DFT results

crystal & case & method & remark & result \\
\hline
hydroxylated w-ZnO(0001) with a bridging OH coverage of 5.6 nm⁻² & Zn atom (bonded to 2 C, and to O and 2 Zn of the surface) of intact adsorbed ZnEt2, coverage = 0.92/nm2 & HSE06 ΔSCF on r2SCAN+rVV10 geometries & its lab check passed, but had no case like this; the slab has an unscreened polarization field; the slab's own field lowers the top's lines by roughly 0.2 eV against the substrate's; at best metastable, as a reacted form is lower; a bond of the surface opens & Zn 2p3/2 core-level shift with respect to the substrate line 1.17 eV \\
pristine cobalt (0001) substrate & Zn atom (bonded to 3 Co of the surface) of the adsorbed product of the step ZnEt* → Zn* + Et* (earlier: ZnEt2 dissociates at its bond to Et), coverage = 1.19/nm2 & RPBE ΔSCF on r2SCAN+rVV10 geometries & not checked against measurements; the product may have lower forms & work-function-corrected Zn 2p3/2 core-level shift relative to Zn bonded to 2 C in gaseous ZnEt2 (adsorbate-free surface Φ added) -2.21 eV \\
amorphous InGaZnO4 with 6.9 OH per nm² & surface Zn atom (bonded to 4 O; 2.6 Å below the adsorbate-free surface's top heavy atom) beside intact adsorbed (3-dimethylaminopropyl)dimethylindium, coverage 0.86 per nm² & r2SCAN ΔSCF on r2SCAN+rVV10 geometries & its lab check passed, but had no case like this; one small patch, and a learned potential made the glass; the surface is metastable, as it has a lower form; partly dissociated, with a bond stretched by over 18%; a bond of the surface opens & Zn 2p3/2 core-level shift with respect to the substrate line -0.07 eV; initial-state Zn 2p3/2 chemical shift referenced to the substrate signal -0.18 eV; Zn 2p3/2 XPS shift due to final-state effects, measured from the substrate's own peak 0.11 eV \\
bare, unpassivated (111) Cu$_{2}$O & Zn atom (in C2H5Zn; bonded to C, and to 2 O and Cu of the surface) of reacted ZnEt2 (split into C2H5Zn (on Cu and O) and C2H5O (with O from the slab, with no bond to the surface)), coverage = 0.81/nm2 & r2SCAN ΔSCF on r2SCAN+rVV10 geometries & not checked against measurements; another termination may be more stable; the surface is metastable, as it has a lower form; includes a rearrangement of the slab; other products may be lower & ΔE$_{B}$(Zn 2p3/2) relative to Zn bonded to 2 C in gas-phase DEZ -1.43 eV; initial-state part of the Zn 2p3/2 shift (relative to Zn bonded to 2 C in gaseous ZnEt2) 0.29 eV; final-state (screening) part of the Zn 2p3/2 shift (relative to Zn bonded to 2 C in gaseous ZnEt2) -1.72 eV \\
bare zinc-blende ZnS(110) & surface Zn atom (bonded to 3 S, and to Br of the adsorbate; 0.1 Å below the adsorbate-free surface's top heavy atom) beside reacted HBr (split into Br (on Zn) and H (on S)), coverage = 0.82/nm2 & PBEsol ΔSCF on r2SCAN+rVV10 geometries & its lab check passed, but had no case like this; other products may be lower & Zn 2p3/2 core-level shift with respect to the substrate line -0.43 eV \\
Ru(0001)-(2×2) with 0.25 ML of O in hcp sites & Zn atom (in C2H5Zn; bonded to C, and to 3 Ru of the surface) of reacted ZnEt2 (split into C2H5Zn (on Ru) and C2H5 (on Ru)), coverage = 0.57/nm2 & r2SCAN ΔSCF on r2SCAN+rVV10 geometries & not checked against measurements; other products may be lower & work-function-corrected Zn 2p3/2 core-level shift relative to Zn bonded to 2 C in gaseous ZnEt2 (adsorbate-free surface Φ added) -2.06 eV; initial-state part of the Zn 2p3/2 shift (relative to Zn bonded to 2 C in gaseous ZnEt2, after adding the adsorbate-free surface's work function) 0.96 eV; final-state (screening) part of the Zn 2p3/2 shift (relative to Zn bonded to 2 C in gaseous ZnEt2, after adding the adsorbate-free surface's work function) -3.02 eV \\